{"compound": "gas-phase dissociative ionization e⁻ + AlMe2(PH3) → AlMe2⁺ + PH3 + 2 e⁻", "method": "B2GP-PLYP-D3(BJ)//ωB97X-D3(BJ)", "remark": "not checked against measurements", "thermochemical threshold energy at 0 K [eV]": 6.51}
{"compound": "gas-phase reaction Al(N(CH3)2)2(EtCp) → Al(N(CH3)2)(EtCp) + N(CH3)2", "method": "a collision-limit estimate on r2SCAN-D4//PBE0-D3(BJ) with Lindemann falloff", "remark": "not checked against measurements", "log10 of an upper bound on the rate constant in s⁻¹ (300 °C, in 100 Pa of N2)": -8.8}
{"compound": "otherwise hydrogen-terminated Si(110) surface", "system": "band of the antisymmetric stretch of H bonded to two Si (one mode per cell) at the reacting site after the step Si2H5* → SiH* + SiH4(g) (at two bonded surface atoms (Si-Si2H5 and Si-H)), cell covering 1.3 square nanometres", "method": "DFT (PBEsol)", "remark": "not checked against measurements; the product may have lower forms", "infrared intensity (per cell, field normal to the surface) [km/mol]": 6.2}
{"compound": "amorphous InGaZnO4 of low density (5.53 g/cm³)", "system": "O atom (bonded to 2 In and 1 Ga; 2.98 Å from the defect) at an O vacancy (charge 0; the missing O was bonded to 2 In and 1 Ga; nearest metals In at 1.5 Å, In at 2.0 Å, Ga at 2.9 Å, Ga at 3.2 Å and In at 3.2 Å)", "method": "HSE06 on r2SCAN geometries", "remark": "such values missed their lab check; a learned potential made the glass", "quadrupole coupling C_Q of ¹⁷O [MHz]": 6.07}
{"compound": "zircon-type HfO4Si", "system": "Si monovacancy (V_Si), charge -3, spin 1/2, about Cs symmetry, nucleus: Hf with 8 O at 2.05 to 2.26 Å, 2.05 Å from the atom with the most spin", "method": "PBEsol on HSE06 geometries", "remark": "this charge is never the stable one", "net spin on the atom (in its Voronoi cell) [electrons]": -0.002}
{"compound": "(2,4-dimethylpentadienyl)(ethylcyclopentadienyl)ruthenium adsorbed on Ru(0001), with a full layer of H in fcc hollows", "system": "molecularly adsorbed at 0.99 per nm²", "method": "r2SCAN+rVV10", "deformation energy of the surface [eV]": 0.00, "deformation energy of the adsorbate [eV]": 0.03, "interaction energy of the deformed adsorbate and surface [eV]": -0.94, "nonlocal dispersion term of the adsorption energy [eV]": -0.77}
{"compound": "electron-impact cracking of ReO(OH) gas to ReO⁺ + OH + 2e⁻", "method": "CCSD(T)//ωB97X-D3(BJ)", "remark": "not checked against measurements; some of this molecule's thresholds have a large triples correction; a ground state's spin is unsure", "thermochemical threshold energy at 0 K [eV]": 13.43}
{"compound": "loss of a neutral Mo atom on electron ionization of gaseous Mo(OH) to leave OH⁺ and 2 free electrons", "method": "CCSD(T)//ωB97X-D3(BJ)", "remark": "not checked against measurements", "thermochemical threshold energy at 0 K [eV]": 16.50}
{"compound": "Ba-substituted perovskite SrTiO3 (1 Ba on Sr sites per 4 formula units)", "system": "(001) film at +2% biaxial strain, space group Pm, pseudocubic axes a ≤ b, single domain at 0 K and fixed strain", "method": "DFT (LDA)", "remark": "the same calculation in r2SCAN+rVV10 missed its lab check; functionals give different space groups; for one orientation of the dopants; the cell is polar, so this may be a frozen ferroelectric's response; omits the quantum motion that keeps real SrTiO3 non-polar", "permittivity between fields of ±1 MV/cm (normal to the film)": 85.8, "polarization induced by 1 MV/cm (normal to the film) [μC/cm²]": 7.51, "energy density stored at 1 MV/cm (normal to the film) [J/cm³]": 3.67}
{"compound": "CH3C(O)NC* → CH3CO* + CN* on Ir(111)", "method": "r2SCAN+rVV10//rev-vdW-DF2", "remark": "the same calculation in rev-vdW-DF2 missed its lab check", "activation barrier from the adsorbed reactant [eV]": 1.05}
{"compound": "monoclinic ZrO2", "space_group": "P21/c", "system": "Cr on Zr's site, net spin 0 μB at charge +2 and 1 μB at charge +1", "method": "DD-r2SCAN", "remark": "the same atoms are lower as another defect; the spin is unsure; a lower electronic state was found; such values missed their lab check", "emission width at 0 K (electron capture at charge +2) [eV]": 0.55}
{"compound": "amorphous Al2O3 with 7.2×10¹⁴ OH/cm²", "system": "reaction O-H* + Mo(MeCp)(CO)2(NO) → O-Mo(CO)2(NO)* + MeCpH (Mo(MeCp)(CO)2(NO) = dicarbonyl(methylcyclopentadienyl)(nitrosyl)molybdenum) at a full inhibitor layer of bis(dimethylamino)dimethylsilane (bound by SiMe2(NMe2)2 + H* → SiC4H12N* + C2H7N; 1.8 per nm²), cell footprint 1.11 nm²", "method": "optB88-vdW//r2SCAN+rVV10", "remark": "not checked against measurements; an unconfirmed saddle; one patch of a glass that a learned potential made; the slab has a lower form", "transition-state energy (relative to the separated reactants) [eV]": 1.40, "activation barrier (from the adsorbed state) [eV]": 2.24, "shift of the transition-state energy by the inhibitor (inhibited less uninhibited surface, each at its best site) [eV]": 1.40}
{"compound": "monoclinic HfO2", "system": "substitutional Al impurity at the Hf site (Al_Hf), q = -1", "method": "hybrid DFT (HSE06)", "distance from Al to O (the nearest O) [Å]": 1.85, "stretching force constant between Al and O (the nearest O) [eV/Å²]": 5.3, "distance from Al to O (the 2nd nearest O) [Å]": 1.92, "stretching force constant between Al and O (the 2nd nearest O) [eV/Å²]": 2.9, "distance from Al to O (the 3rd nearest O) [Å]": 1.95, "stretching force constant between Al and O (the 3rd nearest O) [eV/Å²]": 0.9}
{"compound": "CH2NH* dissociation to CH2* + NH* on Si-terminated TiSi2 (C54) (111)", "method": "r2SCAN+rVV10//rev-vdW-DF2", "remark": "not checked against measurements", "reaction energy (each species adsorbed separately) [eV]": -0.22}
{"compound": "reaction CH3CH2C(O)CHCHCHCH* + O* → CH3CH2C(O)CHCHCCH* + OH* on the Mo(110) surface", "method": "harmonic transition-state theory on rev-vdW-DF2", "remark": "this method missed its lab check on barriers", "log10 of the forward rate constant in s⁻¹ (200 °C, per site at unit coverages)": -2.1, "log10 of the forward rate constant in s⁻¹ (300 °C, per site at unit coverages)": 0.6, "log10 of the forward rate constant in s⁻¹ (400 °C, per site at unit coverages)": 2.5, "log10 of the backward rate constant in s⁻¹ (300 °C, per site at unit coverages)": 4.2}
{"compound": "free pair of neutral phosphorus and technetium atoms", "system": "lowest-energy electronic solution found, vs. two non-interacting atoms", "method": "scalar-relativistic Hartree-Fock", "remark": "not checked against measurements", "interaction energy (0.2 Å apart) [eV]": 11604.7, "interaction energy (0.25 Å apart) [eV]": 7106.5, "interaction energy (0.3 Å apart) [eV]": 4665.2, "interaction energy (0.35 Å apart) [eV]": 3250.2, "interaction energy (0.4 Å apart) [eV]": 2323.1, "interaction energy (0.45 Å apart) [eV]": 1657.9}
{"compound": "AsB", "space_group": "F-43m", "system": "sodium interstitial at a coherent twin boundary (CTB) lying on (111), ortho-twin, in the +1 charge state", "method": "DFT (r2SCAN)", "remark": "not checked against measurements", "segregation energy (on the lowest site in the fault, negative if bound, from the side of the polar fault on which the guest's energy is lower) [eV]": -0.699}
{"compound": "an isolated pair of neutral Na and Ti atoms", "system": "lowest electronic state found, classical scattering by the repulsive part of the potential, by centre-of-mass energy", "method": "scalar-relativistic LDA", "remark": "not checked against measurements", "momentum-transfer cross section (at 100 eV) [Å²]": 2.83, "momentum-transfer cross section (at 300 eV) [Å²]": 1.48, "momentum-transfer cross section (at 1000 eV) [Å²]": 0.685, "momentum-transfer cross section (at 3000 eV) [Å²]": 0.298}
{"compound": "gaseous SnH3(NHMe)", "system": "name: trihydrido(methylamido)tin", "method": "ωB97M-V//ωB97X-D3(BJ)", "remark": "not checked against measurements", "vertical ionization energy [eV]": 8.69, "adiabatic ionization energy [eV]": 7.96}
{"compound": "fcc Ir(111)/bcc W(110)/fcc Ir(111) trilayer with a spacer 4 atomic planes thick", "system": "bottom layer first, near-coincidence cell with 15, 14 and 15 surface unit cells, strain no more than 1.8%, twist angles between neighbouring crystals' close-packed directions θ_1 = 11°, θ_2 = 11°, parallel lead orientations (no twin)", "method": "PBEsol + Landauer transport", "remark": "the same calculation in r2SCAN missed its lab check on sharp joins of pure metals; an idealized interface", "specific resistance [fΩ m²]": 1.95, "mean electron reflection probability [%]": 78.8, "Landauer conductance per area [×10¹⁵ S/m²]": 0.4036}
{"compound": "4H-SiC(0001) with one Si–OH bond at every outermost Si atom", "system": "band of the antisymmetric deformation of CH3 bonded to Si (6 modes per cell) at the reacting site after the step O-H* + SiMe3(NMe2) → O-SiMe3* + HNMe2, cell covering 1.0 square nanometres", "method": "r2SCAN+rVV10", "remark": "an idealized termination; the product may have lower forms", "harmonic wavenumber of the band's lowest mode [cm-1]": 1427, "harmonic wavenumber of the band's highest mode [cm-1]": 1481, "harmonic wavenumber (as seen by a field normal to the surface) [cm-1]": 1467, "harmonic wavenumber (as seen by a field parallel to the surface) [cm-1]": 1455}
{"compound": "Si on Ti's site in a stack of monoclinic HfO2(010) between TiN(001) electrodes with 3.7 more O per nm²", "system": "in the electrode's outer plane at interface 1, at a site bonded to 5 N + 1 O, 9.4×10¹³ per cm²", "method": "hybrid DFT (HSE06)", "remark": "one site in one model", "Bader charge of the Si atom [e]": 3.11}
{"compound": "AlRu", "space_group": "Pm-3m", "system": "random substitution of ruthenium by aluminum, 12% of Ru sites, equivalent to 6.1 per 100 total lattice sites", "method": "LDA on PBEsol geometries", "density of states at the Fermi level [states/(eV atom)]": 0.55}
{"compound": "adsorbate-free β-Si3N4(0001)", "system": "surface Si atom (bonded to 3 N, and to N of the adsorbate; 0.2 Å below the adsorbate-free surface's top heavy atom; one of 3 alike) beside intact adsorbed Hf(NMe2)4, at a coverage of 0.67/nm²", "method": "HSE06 ΔSCF on r2SCAN+rVV10 geometries", "remark": "its lab check passed, but had no case like this; the surface is metastable, as it has a lower form; partly dissociated, with a bond stretched by over 18%", "core-level Si 2p3/2 binding energy (from the vacuum level of the adsorbate-free surface, calibrated to one measured line) [eV]": 107.10, "core-level Si 2p3/2 binding-energy shift (relative to the substrate's own line) [eV]": 0.29}
{"compound": "GaMe3 adsorbed on Si0.5Ge0.5(100), with OH on each dimer's Si and H on its Ge, on alternate sides of the row", "system": "molecularly adsorbed at 0.82 per nm²", "method": "r2SCAN+rVV10", "remark": "one random arrangement of the alloy", "net Bader charge on the adsorbate [e]": -0.02, "vacuum level shift on adsorption [eV]": 0.35}
{"compound": "reaction of water with Si(OH)2F–CH2SiH3 (model compound for SiC or SiCO) that cleaves the Si–C linkage in aqueous solution", "system": "3 additional explicit water molecules, pure water, associative mechanism", "method": "PBE0-D3(BJ)/SMD//B3LYP-D4", "remark": "this method missed its lab check; in ωB97M-V/SMD it lies below a neighboring minimum, so is no barrier from that side", "Gibbs energy of the first transition state relative to the separated reactants (Si-O forms and 3 H transfers, 25 °C) [kJ/mol]": 74.0}
{"compound": "splitting of CHCHCCH* into CHCHC* and CH* on the (010) face of NiSi terminated by nickel and silicon (b the shortest axis, c the longest)", "method": "r2SCAN+rVV10//rev-vdW-DF2", "remark": "the same calculation in rev-vdW-DF2 missed its lab check; a much lower path may exist", "activation barrier from the adsorbed reactant [eV]": 1.85}
{"compound": "a-SiO2 surface at a coverage of 4.1 OH/nm²", "system": "band of the bend of OH bonded to Si (the 3rd highest in wavenumber of 3 such; one mode per cell) at the reacting site after the step O-H* + Hf(NEtMe)4 → O-Hf(NEtMe)3* + HNEtMe, cell covering 1.5 square nanometres", "method": "rev-vdW-DF2", "remark": "such values missed their lab check in r2SCAN+rVV10; one small patch, and a learned potential made the glass; the product may have lower forms", "harmonic wavenumber [cm-1]": 1059}
{"compound": "Si2W", "system": "(3 3 -2) surface plane, C11b structure, unreconstructed, vicinal to (110), third lowest-energy edge termination in PBEsol at midway chemical potentials, whose least coordinated atom is W with 5 neighbours, with 1 fewer Si atom per period than the crystal and its terraces would have", "method": "r2SCAN+rVV10 on rescaled PBEsol geometries", "remark": "not checked against measurements", "work function [eV]": 4.05}
{"compound": "NiAl", "space_group": "Pm-3m", "system": "Co migration by the vacancy mechanism, on Ni's site, paired with a vacancy of Ni, rich limits set by the pure elements or spontaneous vacancies, ignoring other compounds", "method": "RPBE on r2SCAN geometries", "remark": "the same calculation in r2SCAN missed its lab check; an upper bound; diffusion in real samples may be far faster", "activation energy of diffusion with equilibrium vacancies (Ni-rich) [eV]": 3.86, "activation energy of diffusion with equilibrium vacancies (Al-rich) [eV]": 2.82}
{"compound": "adsorbate-free Co (0001) facet", "system": "O atom (bonded to C, and to Co of the surface) of intact adsorbed HCOOH, at a coverage of 1.19/nm²", "method": "r2SCAN on r2SCAN+rVV10 geometries", "Bader charge of O (ground state) [e]": -1.21, "Bader charge of O (with the core hole, counting its charge) [e]": -0.76, "adsorbate's gain of Bader electrons with the core hole (which overstates the charge transfer)": 0.74}
{"compound": "(110) surface of germanium with one H atop every top-layer Ge atom", "system": "etch step (*Ge)GeF3 + HF(g) + NH3(g) → *GeH + GeF4(g) + NH3(g) (HF breaking the last Ge-Ge back bond, with NH3 as the proton's relay; once the site has reacted with 2 HF), simulation cell with a 1.36 nm² cross-section parallel to the surface", "method": "HSE06-D3(BJ)//r2SCAN+rVV10", "remark": "not checked against measurements", "co-adsorption energy of both molecules before reaction (negative if bound) [eV]": -0.99, "reaction energy (from the separated reactants to the separated products) [eV]": -0.28, "reaction energy (from the separated reactants to the adsorbed products, before desorption) [eV]": -0.74, "desorption energy of both gaseous products [eV]": 0.46}